Computed values

Within rev-vdW-DF2, the reaction Ru(C2H5)Cp(CO)* → Ru(C2H5)(Cp)* + CO* on Ru(10-11) (remark: this method puts whole depositions too far uphill; a bond is so stretched that an adsorbate may be little more than its pieces) is found to have a Δ_rE for separately adsorbed species of 0.01 eV.
The reaction Hf(NMe2)4 → HfC8H24N4(H)* (in which the surface's O-H bond parts, with what it took from the surface in brackets; Hf(NMe2)4 = tetrakis(dimethylamido)hafnium) at a full inhibitor layer of (dimethylamino)trimethylsilane (bound by SiMe3(NMe2) + H* → SiC3H9* + C2H7N; 2.5 per nm²), less one molecule per cell, on amorphous HfO₂ with 6.7 OH/nm² (simulation cell cross-section 1.19 nm²) was studied in ωB97M-V//r2SCAN+rVV10 (remark: not checked against measurements; one patch of a glass that a learned potential made), where its reaction energy before product desorption, relative to the separated reactants equals -1.60 eV.